DFT results

| Crystal | Symmetry | Theory | Remark | E_f [eV atom⁻¹] | measured |
|---|---|---|---|---|---|
| Cs2KHSe2O8 | C2/m | WC | doubtful: it includes the strain energy of another functional's geometry | -1.11 | - |
| Cs2MoBr5I | I4mm | PBEsol | - | -1.27 | - |
| AgCo4 | I4/m | PBEsol | - | 0.27 | - |
| ordered CdSn0.5Ge0.5Bi2 | Ama2 | PBEsol | - | 0.17 | - |
| Sc4BiTe3 | Pmmm | optB88-vdW | doubtful: it includes the strain energy of another functional's geometry | -1.07 | - |
| YPd | Pnma | rVV10 | - | -0.91 | YPd (phase not stated): formation enthalpy = -190 kJ/mol, or -0.984 eV/atom (298 K, high temperature calorimetry) |
| NiMoH6 | R-3m | PBEsol | - | 0.24 | - |
| TlSnSbBr6 | P312 | rSCAN | - | -0.90 | - |
| NbWAu8 | P4/m | TM | - | 0.20 | - |
| NaSrLaBr6 | P3 | PET-MAD-S 1.6 (machine-learned potential) | - | -2.36 | - |
| Y3SiN | Cmcm | TM | doubtful: it includes the strain energy of another functional's geometry | -1.09 | - |
| ordered GeZr0.5Ti0.5O3 | Pm | MS1 | - | -2.42 | - |